When one impact of a neutral 25 eV He atom on W(100) without adsorbates (perpendicular impact on a slab at 0 K, lateral offsets of 1.63 Å from an uppermost W and 1.06 Å from W lying 1.5 Å below the top, depth positive below the highest host atom) is calculated with r2SCAN molecular dynamics (remark: one trajectory, not a mean), the kinetic energy of the impinging particle at a simulation time of 0.4 fs is 24.95 eV, the kinetic energy of the impinging particle at a simulation time of 2.3 fs is 24.83 eV, the kinetic energy of the impinging particle at a simulation time of 4.1 fs is 24.53 eV, the kinetic energy of the impinging particle at a simulation time of 6 fs is 23.82 eV, the kinetic energy of the impinging particle at a simulation time of 8 fs is 22.28 eV and the kinetic energy of the impinging particle at a simulation time of 10 fs is 20.29 eV.